{"formula": "Ag1 Cs2 I6 Pu1", "sg": "C2/m, no. 12", "xc": "r2SCAN+rVV10", "computed band gap [eV]": 1.02}
{"formula": "Ga3 Ti2 Zn3", "sg": "Pmmm, no. 47", "xc": "r²SCAN", "volume [Å³ per atom]": 14.7}